Simulation summary

crystal, case, theory, result
intermediate in the aqueous cleavage of the Si-F bond of SiH(SiH3)2-F (a cluster model of silicon after a halogen's etch) by acid hydrolysis with H3O⁺, "3 further explicit waters, etchant at 1 mol/L, associative path; at this point: adduct", ωB97M-V/SMD//B3LYP-D4, "Si–F(leaving group) Wiberg bond index 0.47; IAO charge on the central Si atom 0.69 e; partial charge on the leaving fluorine from intrinsic atomic orbital analysis -0.59 e; WBI(Si–O, new bond) 0.20"
first intermediate in the aqueous cleavage of the Si-F bond of Si(OSiH3)3-F (a cluster model of fluorinated SiO2) by water (helped by H3PO4), "3 further explicit waters, etchant at 1 mol/L, associative path; at this point: adduct", ωB97M-V/SMD//B3LYP-D4, Si–F(leaving group) Wiberg bond index 0.50; IAO charge on the central Si atom 1.91 e; partial charge on the leaving fluorine from intrinsic atomic orbital analysis -0.61 e
first transition state in the aqueous cleavage of the Si-F bond of Si(OH)3-F by water (helped by HF), "3 further explicit waters, etchant at 1 mol/L, associative path; at this point: Si-O forms and 3 H transfers", ωB97M-V/SMD//B3LYP-D4, Si–F(leaving group) Wiberg bond index 0.53; IAO charge on the central Si atom 1.94 e; partial charge on the leaving fluorine from intrinsic atomic orbital analysis -0.64 e; Si-O WBO (bond being formed) 0.37
second transition state in the aqueous cleavage of the Si-F bond of Si(OH)3-F by HO2⁻ (keeping its O-O bond), "3 further explicit waters, etchant at 1 mol/L, associative path; at this point: Si-F breaks", ωB97M-V/SMD//B3LYP-D4, Si–F(leaving group) Wiberg bond index 0.20; IAO charge on the central Si atom 1.90 e; partial charge on the leaving fluorine from intrinsic atomic orbital analysis -0.67 e
second transition state in the aqueous cleavage of the Si-F bond of SiH3-F by water, "3 further explicit waters, in pure water, associative path; at this point: 2 H transfers", ωB97M-V/SMD//B3LYP-D4, Si–F(leaving group) Wiberg bond index 0.42; IAO charge on the central Si atom 1.07 e; partial charge on the leaving fluorine from intrinsic atomic orbital analysis -0.70 e
the intermediate in the aqueous cleavage of the Si-F bond of Si(OH)3-F by H3PO4, "3 further explicit waters, etchant at 1 mol/L, associative path; at this point: adduct", ωB97M-V/SMD//B3LYP-D4, Si–F(leaving group) Wiberg bond index 0.50; IAO charge on the central Si atom 1.93 e; partial charge on the leaving fluorine from intrinsic atomic orbital analysis -0.65 e
first intermediate in the aqueous cleavage of the Si-F bond of Si(OH)F2-F by water, "3 further explicit waters, in pure water, associative path; at this point: adduct", ωB97M-V/SMD//B3LYP-D4, Si–F(leaving group) Wiberg bond index 0.52; IAO charge on the central Si atom 2.03 e; partial charge on the leaving fluorine from intrinsic atomic orbital analysis -0.65 e
the second transition state in the aqueous cleavage of the Si-F bond of SiH2(SiH3)-F (a cluster model of silicon after a halogen's etch) by OH⁻, "3 further explicit waters, etchant at 1 mol/L, associative path; at this point: Si-F breaks", ωB97M-V/SMD//B3LYP-D4, Si–F(leaving group) Wiberg bond index 0.20; IAO charge on the central Si atom 0.89 e; partial charge on the leaving fluorine from intrinsic atomic orbital analysis -0.67 e